Calculated properties

*CHNC + *O → *CNC + *OH on Co(0001) was studied in rev-vdW-DF2, where its C–H distance in the transition state, breaking bond equals 1.46 angstrom, its H-O separation at the saddle point for the nascent bond equals 1.26 angstrom, its magnitude of the TS imaginary frequency with the slab atoms held fixed equals 1636 cm^-1, its net Bader charge of the adsorbate at the transition state equals -1.69 e and its change in forward activation energy on including zero-point energy equals -0.15 eV.

the Pt-Ga compound Pt$_{5}$Ga$_{3}$ in Cmmm, #65 (r2SCAN-relaxed structure, c < a < b) was studied in HSE06 (remark: the lattice has imaginary phonons at 295 K in one or more functionals), where its ballistic-limit conductance per cross-sectional area, current crossing the (001) plane equals 0.536 ×10¹⁵ S/m², its ballistic-limit conductance per cross-sectional area, current crossing the (100) plane equals 0.651 ×10¹⁵ S/m², its ballistic-limit conductance per cross-sectional area, current crossing the (010) plane equals 0.319 ×10¹⁵ S/m², its ballistic-limit conductance per cross-sectional area, current crossing the (110) plane equals 0.528 ×10¹⁵ S/m², its ballistic-limit conductance per cross-sectional area, current crossing the (101) plane equals 0.552 ×10¹⁵ S/m² and its ballistic-limit conductance per cross-sectional area, current crossing the (011) plane equals 0.508 ×10¹⁵ S/m².

Within ωB97M-V//ωB97X-D3(BJ), the gas-phase ligand exchange MoO2F2 + Zn(C2H5)2 → MoO2(C2H5)F + Zn(C2H5)F (remark: not checked against measurements) is found to have a ΔH$_{r}$(T = 298 K) of -2.2 kJ/mol, a Gibbs free energy of reaction at 100 °C and 1 bar of -5.1 kJ/mol, a Gibbs free energy of reaction at 200 °C and 1 bar of -6.1 kJ/mol, a Gibbs free energy of reaction at 300 °C and 1 bar of -7.1 kJ/mol and a Gibbs free energy of reaction at 400 °C and 1 bar of -8.1 kJ/mol.

the reaction Ru(Me-amd)2(CO)2* → Ru(Me-amd)(CO)2* + Me-amd* on Ru(0001) precovered with 5.0 H per nm² (1.59 nm² cell, Me-amd: N,N'-dimethylacetamidinate) was studied in rev-vdW-DF2 (remark: the search may have missed a lower arrangement of the layer; DFT didn't follow the whole path), where its Ru–N distance in the transition state, breaking bond equals 2.13 angstrom, its magnitude of the TS imaginary frequency with the slab atoms held fixed equals 84 cm^-1, its net Bader charge of the adsorbate at the transition state equals -0.90 e and its change in forward activation energy on including zero-point energy equals -0.04 eV.

Within binary-encounter-Bethe (BEB) theory on Hartree-Fock orbitals with an ωB97M-V threshold, gaseous Si(OMe)2(OEt) (name: ethoxodimethoxosilicon) (remark: not checked against measurements) is found to have a peak total electron-impact ionisation cross-section of 17.7 Å² and an energy of the electron-impact ionisation cross-section maximum of 83 eV.

An O atom (bonded to 2 Ga and 1 Zn; 2.66 Å from the defect) at an O vacancy holding one H (charge +1; as H on metal; the missing O was bonded to 2 In, 1 Ga and 1 Zn; nearest metals In at 2.1 Å, In at 2.2 Å, Ga at 2.2 Å, Zn at 2.6 Å and Zn at 3.6 Å) in amorphous In-Ga-Zn-O (In:Ga:Zn = 1:3:2) was studied in HSE06 on r2SCAN geometries (remark: such values missed their lab check; a learned potential made the glass), where its ¹⁷O quadrupolar coupling constant C_Q equals -3.11 MHz.

Within PBEsol on HSE06 geometries, carbon incorporated on the silicon sublattice complexed with phosphorus incorporated on the silicon sublattice in β-Si$_{3}$N$_{4}$ (charge 0, spin 1/2, about C1 symmetry, nucleus: C with 3 N at 1.44 to 1.46 Å, part of the defect and with the most spin) is found to have a carbon-13 contact hyperfine coupling of 124 MHz, a ¹³C anisotropic hyperfine parameter b (A∥ = a + 2b) of 68.7 MHz and a spin-up minus spin-down electron count in the atom's Voronoi cell of 0.569 electrons.

Within transition-state theory on RPBE//r2SCAN+rVV10, the reaction SiH2CH3* → SiH* + CH4(g) (elimination from an adsorbed fragment; the group's CH3 leaves with one of its own H atoms) at the two atoms of one dimer (Ge-SiH2CH3 and Ge-H) on otherwise H-covered Si(001) with a (2×1) reconstruction (2.36 nm² supercell) (remark: not checked against measurements) is found to have a log10(k/s⁻¹) at 400 °C of -6.6, a log10(k/s⁻¹) at 600 °C of -2.1, a log10(k/s⁻¹) at 800 °C of 0.8 and a log10(k/s⁻¹) at 1000 °C of 2.8.

Within HSE06 ΔSCF on r2SCAN+rVV10 geometries, a C atom (in a molecule with no bond to the surface; bonded to H, 2 C and Ru; one of 8 alike) of intact adsorbed Ru(EtCp)2 on amorphous InGaZnO4 with 6.9 OH per nm² (coverage 0.86 per nm²) (remark: its lab check passed, but had no case like this; one small patch, and a learned potential made the glass; the surface is metastable, as it has a lower form) is found to have a C 1s core-level binding energy (CLBE, from the surface's pre-adsorption vacuum level, aligned to one measured peak) of 289.38 eV.

Cd-doped InP (F-43m, 6.25% of In sites substituted, 1.2×10²¹ cm⁻³) (periodically arranged neutral impurities, cell dimensions from r2SCAN+rVV10 for the undoped crystal, no spin-orbit interaction) was studied in LAK on r2SCAN geometries (remark: not checked against measurements), where its depth of the Fermi level below the VBM (pristine host, same hole density, compensating jellium) equals 0.256 eV.

gaseous AlMe(GeH3) (name: (germyl)(methyl)aluminium) was studied in ωB97M-V//ωB97X-D3(BJ) (remark: not checked against measurements), where its electron affinity E(optimized neutral) − E(optimized anion) equals 1.55 eV.

gaseous BI2 (name: boron diiodide) was studied in r2SCAN-D4//ωB97X-D3(BJ) (remark: not checked against measurements), where its vertical ionization energy equals 7.92 eV, its electron affinity (vertical) equals 1.00 eV, its electron affinity E(optimized neutral) − E(optimized anion) equals 1.67 eV and its VDE of the anion equals 2.43 eV.

Within ωB97M-V//r2SCAN+rVV10, the reaction Mo(CO)6 → Mo(CO)5* + CO at a full inhibitor layer of benzenethiol (bound by PhSH + OH* → C6H5S* + H2O; 2.7 per nm²) on amorphous Al2O3 with 7.2 OH per nm² (1.11 nm² cell) (remark: not checked against measurements; one patch of a glass that a learned potential made; the slab has a lower form) is found to have a reaction energy with the products still adsorbed, referenced to the separated reactants of 1.44 eV and a ΔE$_{r}$ for non-interacting reactants going to non-interacting products of 1.00 eV.

a C dangling bond (backed by three Si) with added F near the interface of SiO2 on the polar faces of 4H-SiC (model 3) (0.9 Å into the 4H-SiC from interface 2, the C face, (000-1), of 4H-SiC against SiO2) was studied in HSE06 (remark: one site in one model), where its net spin magnetic moment in charge state -2 equals 0.00 μ_B, its d$_{min}$ of the F atom (bond to C, q = -2) equals 1.427 angstrom and its intrinsic atomic orbital charge, F atom, q = -2 equals -0.32 e.

C$_{2}$H$_{4}$ adsorbate on the silicon-terminated (112) face of tetragonal-phase WSi$_{2}$ was studied in detailed balance with unit sticking on r2SCAN+rVV10//rev-vdW-DF2 (remark: the same calculation in rev-vdW-DF2 missed its lab check on binding energies), where its log10 of the desorption rate constant in s⁻¹ at 200 °C equals 0.6, its log10 of the desorption rate constant in s⁻¹ at 300 °C equals 3.5 and its log10 of the desorption rate constant in s⁻¹ at 400 °C equals 5.5.

The initial uptake of RuO4 after the inhibitor benzotriazole (100 Pa; a full layer wherever it stays) on clean Cu(111) vs. methylated amorphous SiO$_{2}$ as a proxy for SiOCH, with Si-CH$_{3}$ and OH densities of 2.8 and 1.4 nm⁻² (at 10 Pa precursor) was studied in transition-state theory on rev-vdW-DF2//r2SCAN+rVV10 (no better than guessing on published processes) (remark: this method missed its lab check on sticking probabilities; first steps on ideal surfaces, not a film's selectivity; one patch of a glass that a learned potential made; the slab may have a lower form; this approach missed its lab check on selectivity; uptake on Cu(111) is rough; uptake on SiOCH may be too low), where its lg of the substrate-to-substrate uptake rate ratio, Cu(111) divided by SiOCH, T = 150 °C equals 7.9, its lg of the substrate-to-substrate uptake rate ratio, Cu(111) divided by SiOCH, T = 250 °C equals 6.5 and its lg of the substrate-to-substrate uptake rate ratio, Cu(111) divided by SiOCH, T = 350 °C equals 5.5.

A substitutional molybdenum dopant in Si (charge -1, spin 1/2, about D2d symmetry, nucleus: Si with 3 Si at 2.35 to 2.36 Å and 1 Mo at 2.41 Å, 2.41 Å from the atom with the most spin, mean of 4 alike) was studied in HSE06 (remark: the isotropic part lacks core polarization), where its eigenvalue of A(²⁹Si) closest to zero equals 43.9 MHz, its middle principal silicon-29 HFC value by magnitude equals 44.5 MHz and its ²⁹Si principal hyperfine coupling constant of largest magnitude equals 48.5 MHz.

Within scalar-relativistic LDA, the magnesium–cobalt neutral-atom pair in isolation (collision: head-on, energy: CM frame, electronic state: lowest found) (remark: not checked against measurements) is found to have a classical turning point at 1000 eV of 0.429 angstrom and a classical turning point at 3000 eV of 0.2837 angstrom.

an extra Zn atom in amorphous Al2O3 (charge +1, Fermi level at mid-gap, mean over cells' lowest sites) was studied in r2SCAN (remark: not checked against measurements; a learned potential made the glass), where its solution energy referenced to bulk Zn equals 1.61 eV and its solution energy referenced to the isolated Zn atom equals 0.14 eV.

Molybdenum incorporated on the magnesium sublattice in rutile MgF$_{2}$ was studied in HSE06 (remark: less sure for a partly filled d or f shell; a charge may not be stable; the host's gap may be too narrow), where its (0/2-) transition level above the valence band equals 9.43 eV and its (0/2-) transition level below the conduction band equals 0.03 eV.

Within LDA, wurtzite AlN alloyed with Zn and Hf at 8.33% and 8.33% of the cation sites, respectively ((0001) film, -2% biaxial strain, one Al$_{40}$Zn$_{4}$Hf$_{4}$N$_{48}$ SQS, single-domain) (remark: the same calculation in r2SCAN+rVV10 missed its lab check) is found to have a piezoelectric charge constant d$_{33}$,f of a clamped film, perpendicular to the film plane of 4.25 pm/V.

Zn on Si's site in Si2N2O in Cmc21 (charge +1, spin 3/2, about C1 symmetry, nucleus: O with 2 Si at 1.61 to 1.64 Å, 3.57 Å from the atom with the most spin) was studied in DD-PBE0 on HSE06 geometries (remark: not fully relaxed), where its isotropic ¹⁷O hyperfine constant A$_{iso}$ equals -5.12 MHz, its ¹⁷O dipolar hyperfine coupling T (A∥ = a$_{iso}$ + 2T) equals -1.45 MHz, its ¹⁷O quadrupolar coupling constant C$_{Q}$ equals -5.15 MHz and its spin-up minus spin-down electron count in the atom's Voronoi cell equals 0.024 electrons.

the reaction SiHCH2CHCH2* → CH2CHCH2* + SiH* on Si-terminated CoSi2(111) was studied in harmonic transition-state theory on rev-vdW-DF2 (remark: this method missed its lab check on barriers), where its log10 k$_{fwd}$ (s⁻¹) at 200 °C equals 5.1, its log10 k$_{fwd}$ (s⁻¹) at 300 °C equals 6.7, its log10 k$_{fwd}$ (s⁻¹) at 400 °C equals 7.8 and its log10 of the reverse rate constant in s⁻¹ at 300 °C, per site at unit coverages equals 6.1.

a freestanding ZrO$_{2}$ membrane with (111) faces and 5 cation layers, derived from the monoclinic P21/c polymorph (biaxial strain ε = -3%, bare surfaces) was studied in one-shot HSE06 on r2SCAN+rVV10 orbitals and geometries (remark: not checked against measurements; the k-mesh can miss a band edge), where its VBM depth below the mean vacuum level of the two faces equals 8.07 eV, its average electron affinity (EA) of the top and bottom surfaces equals 2.57 eV and its calculated electronic band gap (counting any surface states) equals 5.5 eV.